r2SCAN gives Mn3Ni5 (Cmmm) a B0 of 168 GPa.
r2SCAN gives In2 O7 V2 (No. 227) (remark: the magnetic order is undecided) a maximum atomic magnetic moment μ_max of 0.80 μB, a saturation magnetisation μ_0M_s of 0.20 T and a lowest energy among non-FM spin configurations, referenced to FM of 1 meV per magnetic atom.
DD-RSH-CAM with spin-orbit coupling predicts that Mg1 Te3 Zn2 (No. 9) has a calculated band gap of 2.8 eV.
r2SCAN+rVV10 predicts that the (001) surface plane of B1 Bi1 S4 Sr1 (No. 12) has an E_surf of 0.3 J m⁻².
r2SCAN gives Hf3 N1 Sn1 (No. 63) a net magnetic moment μ of 0.0 μB per atom.
PBEsol, from the optical spectrum predicts that rhombohedral Ni3C (wavelength: 633, thickness: 10) has a Drude plasma frequency of 3.70 eV.
r2SCAN gives Ho3 N2 Se1 (No. 194) a volume per atom of 17 Å^3/atom.
r2SCAN predicts that the (101) surface plane of monoclinic K3NaCr2O8 (NM calculation) has an E_surf of 0.4 J m⁻².
rev-vdW-DF2 gives trigonal IrTe2 a heat of formation of -0.2 eV atom⁻¹.
HSEsol predicts that As1 In1 Te1 Zn1 (No. 160) (remark: without LO-TO splitting) has a maximum zone-center phonon frequency (no LO-TO splitting) of 232 cm⁻¹.
r2SCAN predicts that B1 S4 Y5 (No. 87) has a G of 64 GPa and an E of 156 GPa.
AMSET without the carriers' screening of phonons (r2SCAN's bands fitted to HSE06's, with spin-orbit coupling) gives Ga4 Ge1 Sb2 Te1 (No. 121) a hole mobility at 300 K (AMSET) of 511 cm²/Vs, a peak thermoelectric power factor (PF) for holes calculated with AMSET at 300 K of 20.7 μW/(cm K²), a Seebeck coefficient calculated with AMSET at 300 K and a hole concentration of 10¹⁹ cm⁻³ of 218 uV/K, a peak p-type ZT at 300 K with an assumed lattice thermal conductivity of 0.41, a hole mobility μh at 300 K along the second-highest-mobility axis (AMSET) of 521 cm²/Vs and a 1/τ_POP (holes, pure crystal, 300 K) of 9.3 per ps.
r2SCAN predicts that Cd4 Rb3 (No. 63) has an intermediate-to-maximum principal plasma frequency ratio of 0.87, a total solar absorptance of a smooth, flat surface of 41 %, a visible light transmittance of a film 10 nm thick of 49 %, a localized surface plasmon resonance quality factor −ε1/ε2 at 633 nm of 0.47, a R(633 nm) of 52 % and a polarization contrast in reflectance at 633 nm of 26 points.
Ziman's formula (on r2SCAN's electron-phonon coupling, with PBEsol's spin-orbit correction) gives MnP-type PtGe (No. 62) a r2SCAN phonon-limited temperature coefficient of resistivity α at 300 K with any correction for spin-orbit coupling of 0.346 % per K.
r2SCAN gives Nb2 O7 Sr3 (No. 139) a G of 78 GPa and an E of 201 GPa.
r2SCAN gives Ba1 Ce1 O6 Sr1 Zr1 (No. 2) a heat of formation of -3.5 eV atom⁻¹.
the Boltzmann equation for a metal (r2SCAN, scaled by Ziman's formula, with PBEsol's spin-orbit correction) predicts that alpha-Ta2C (P-3m1) has a phonon contribution to the resistivity at 77 K from Ziman's formula with the r2SCAN functional and any spin-orbit coupling (SOC) correction of 3.45 μΩ cm.
HSE06 with independent particles, at long wavelengths predicts that Ga1 O3 Si1 (No. 162) (wavelength: 248) has a HSE06 independent-particle refractive index in the long-wavelength limit of 1.75 and a HSE06 independent-particle birefringence in the long-wavelength limit of 0.003.
r2SCAN predicts that Hg2 Mo2 O7 (No. 2) has a calculated density of 7.05 g cm⁻³, a decomposition energy (negative if stable) of -7 meV/atom and a cohesive energy of 4.55 eV atom⁻¹.
r2SCAN with independent particles and HSE06's gap, at long wavelengths gives InGa2Sb3 (Cc) a long-wavelength birefringence in the independent-particle approximation of 0.007 and a static refractive index in the independent-particle approximation of 3.62.
PBEsol predicts that B2 Os1 W2 (No. 58) (compare: mixture) has a GGA-PBEsol bandgap Eg of 0.00 eV.
r2SCAN gives C1 Ta3 (No. 166) a B0 of 243 GPa.
Boltzmann equation in the hybrid HSE06 predicts that Ag2ZnSnS4 (I-42m) has a relative weight of the Wigner coherence term in κ_lat at 300 K (BTE with the HSE06 hybrid functional) of 5.80 %, a max-to-min anisotropy ratio of the phonon thermal conductivity at 300 K from HSE06 BTE calculations of 1.33, a min. principal κL (300 K, BTE, HSE06) of 1.73 W/(m K), a mean relative phonon linewidth at 300 K (BTE, HSE06) of 3.27 % and a HSE06 lattice thermal conductivity κ_lat at 300 K, averaged over x, y and z of 2.1 W/(m K).
Meep, on r2SCAN predicts that Au1 Ga1 Zr1 (No. 187) has an ER of the wire-grid polarizer (WGP) at 193 nm of 20.5 dB and a WGP transmittance at 193 nm of 33 %.
r2SCAN gives the (10-10) surface of Ti3PtC2 (P63/mmc) an E_surf of 2.0 J m⁻².
r2SCAN gives Cd2 Ge1 P4 Sn1 (No. 82) an electronic part of the relative permittivity (εel) of 10.78, a min ω_opt(Γ) of 62 cm⁻¹, a wavenumber of the highest vibrational mode at the Brillouin zone center with TO–LO splitting of 376 cm⁻¹ and a largest eigenvalue of the static dielectric tensor of 13.41.
r2SCAN gives BaSrZnWO6 (F-43m) a G of 68 GPa and an E of 176 GPa.
r2SCAN gives Ti4GaC3 MAX phase a B0 of 187 GPa.
an independent-particle absorption spectrum (r2SCAN+rVV10, shifted to HSE06's gap) gives Ag3 Se2 Ta1 Te2 (No. 35) a calculated offset of the absorption edge above Eg of 0.54 eV, a birefringence (λ = 589 nm) of 0.148 and a real part of the complex refractive index at 589 nm of 2.91.
perturbation theory (r2SCAN) gives ottemannite Sn2S3 (No. 62) (temperature: 300, bands: hse06, carriers: electrons, doping: 19) an electronic dielectric constant supplied to AMSET of 8.6.
r2SCAN gives PbY3N2 (P63/mmc) a G of 72 GPa and an E of 177 GPa.
a calculation of effective masses (r2SCAN on HSE06's structure, without spin-orbit coupling) predicts that O2 P2 S6 Sr3 (No. 164) has a m*_DOS,e of 0.59 m_e, a hole density-of-states effective mass of 1.28 m_e, an avg. mh* of 0.81 m_e, a minimum CB to CB+1 separation ΔE_min around the CBM of 1.00 eV, an electron effective mass in the lightest direction of 0.43 m_e and a maximum directional electron effective mass of 1.18 m_e.